Calculated properties

Formula	Symmetry	Functional	Remark	Mean electron mass [electron masses]
monoclinic Cd3GaIn2P3Se3	Cm, no. 8	GGA-PBEsol	-	0.05
orthorhombic BeTe2Zn	Pmn2_1, no. 31	GGA-PBEsol	-	0.37
trigonal Cl4Co4OS3	P3m1, no. 156	BEEF-vdW	doubtful	2.74
orthorhombic AsH2Rb	Imm2, no. 44	GGA-PBEsol	-	0.28
monoclinic Br6InRh	C2, no. 5	rVV10	-	1.56
monoclinic KNbO6Y2	C2/m, no. 12	GGA-PBEsol	doubtful	3.33
triclinic Al2Au2S2SeTe	P1, no. 1	PBEsol+D3(BJ)	-	0.61
monoclinic Li2NaSSe3Ta	Cm, no. 8	GGA-PBEsol	-	1.45